{"formula": "GeIr4Sb3", "sg": "P21/m", "case": "(011) face", "xc": "r2SCAN", "surface energy [J/m²]": 1.15}
{"formula": "scandium tin oxide (Sc2SnO)", "sg": "Pnma", "case": "(210) face", "xc": "r2SCAN", "remark": "on (210), next to Sc", "energy of NH3's fragments side by side in r2SCAN [eV]": -1.00}
{"formula": "lithium copper zinc telluride (LiCuZnTe2)", "sg": "R3m", "case": "(11-20) face", "xc": "r2SCAN", "ionization energy [eV]": 4.33}
{"formula": "Rb2AsP2", "sg": "Fmmm", "xc": "r2SCAN+rVV10", "magnetic moment [μB per atom]": 0.00}